Formula  Space group  System  Functional  Remark  Result
Pd2AuAgSn4  P-3m1  +1.5% uniaxial strain along [0001]  r²SCAN  doubtful  energy relative to the unstrained cell 1.068 meV/atom
RbVBr₆  F-43m, No. 216  uniaxially strained by +1.5% along [001]  PET-OMat-S+D3(BJ) (machine-learned potential)  -  energy relative to the unstrained cell 0.167 meV/atom; uniaxial stress, positive in tension 0.116 GPa
Pb₃SSe₂  P-3m1, No. 164  biaxial ε_∥ = -1.5%, (0001) plane  PBEsol  -  energy relative to the unstrained cell 3.138 meV/atom; mean in-plane stress, positive in tension -1.187 GPa
Ti4CoCu3  I4mm  +1.6% biaxial strain in the (001) plane  SevenNet-l3i5 (machine-learned potential)  -  energy relative to the unstrained cell 3.579 meV/atom; mean in-plane stress, positive in tension 2.581 GPa
Co3Al2  P4/mmm  +0.5% biaxial strain in the (001) plane  SevenNet-0 (machine-learned potential)  -  energy relative to the unstrained cell 0.327 meV/atom; mean in-plane stress, positive in tension 0.915 GPa
NiAg₄Al₅  P3m1, No. 156  biaxial ε_∥ = -1%, (0001) plane  PET-OMat-S (machine-learned potential)  -  energy relative to the unstrained cell 1.387 meV/atom; mean in-plane stress, positive in tension -1.393 GPa
La2AsN  P4/mmm  +2.4% uniaxial strain along [110], other dimensions held  SevenNet-0 (machine-learned potential)  -  energy relative to the unstrained cell 6.424 meV/atom; uniaxial stress, positive in tension 3.339 GPa
W₃MoO₁₂  I4mm, No. 107  biaxial ε_∥ = +1%, (110) plane  r²SCAN  -  energy relative to the unstrained cell 1.660 meV/atom; mean in-plane stress, positive in tension 2.163 GPa
RuZn₇  Fm-3m, No. 225  uniaxially strained by -2% along [001]  PBEsol  doubtful  energy relative to the unstrained cell 2.105 meV/atom
CHN5O3  Cc  -2.4% uniaxial strain along [001]  PET-MAD-S 1.6+D3(BJ) (machine-learned potential)  -  energy relative to the unstrained cell 0.292 meV/atom; uniaxial stress, positive in tension -0.359 GPa
Sn6GeSi3  R3m  +3% biaxial strain in the (0001) plane, other dimensions held  PBEsol  -  energy relative to the unstrained cell 17.22 meV/atom; mean in-plane stress, positive in tension 3.160 GPa
post-perovskite Fe₂O₃  Cmcm, No. 63  (001)-plane biaxial strain: -2.4%, cell clamped out of plane  MACE-MPA-0 (machine-learned potential)  -  energy relative to the unstrained cell 17.11 meV/atom; mean in-plane stress, positive in tension -11.62 GPa